Sn2GePb5 in Cmm2 (ε_biax = +3% in the (001) plane, all other strains zero) was studied in r²SCAN, where its theoretical Eg equals 0.00 eV.